Simulation summary

C1 Hf1 N3 Zr3 (R3m), Ta_Zr center (site 2 of 3), 1 in 12 by GGA-PBEsol (remark: doubtful: it includes the strain energy of another functional's geometry) -> substitution energy 1.03 eV
Co1 Ni2 Si6 (Immm), Cu_Si center (next to 2 Co and 2 Ni), 1 in 24 by r²SCAN -> substitution energy 0.83 eV
α-alumina, Ga_Al center, 1 in 16 by GGA-PBEsol (remark: doubtful: it includes the strain energy of another functional's geometry) -> substitution energy 2.99 eV
Mo1 Nb1 S2 Se2 (P6̄m2), Cl_S center, 1 in 8 by DFT-LDA (remark: doubtful: it includes the strain energy of another functional's geometry) -> substitution energy -0.90 eV